DFT results

## gas-phase dissociation Rh(acac)(C2H4) → Rh(C2H4) + acac, acac: acetylacetonato
ωB97M-V//ωB97X-D3(BJ) results
remark: not checked against measurements
bond dissociation energy at 0 K: 3.37 eV

## gas-phase dissociation Al(CH2Ph)Cl2 → Al(CH2Ph)Cl + Cl
B2GP-PLYP-D3(BJ)//ωB97X-D3(BJ) results
remark: not checked against measurements
bond dissociation energy at 0 K: 5.01 eV

## the gas-phase dissociation InMe2(OiPr) → InMe2 + OiPr
r²SCAN-D4//ωB97X-D3(BJ) results
remark: not checked against measurements
bond dissociation energy at 0 K: 3.25 eV

## gas-phase dissociation Hf(NH2)(NMe2)3 → Hf(NMe2)3 + NH2
PBE0-D3(BJ)//ωB97X-D3(BJ) results
remark: not checked against measurements
bond dissociation energy at 0 K: 4.47 eV